[HISS] interstitial H near the orthorhombic Hf0.5Zr0.5O2(100)/amorphous Al2O3 interface, on the a-Al2O3 side, 1.4 Å from interface 1, bonds: 1 O at charge +1, 1 Hf and 1 Zr at charge -1 (remark: one site in one model; its depth differs with its charge; the same calculation in HSE06 missed its lab check): (+1/-1) charge transition level above the VBM of orthorhombic Hf0.5Zr0.5O2 = 4.93 eV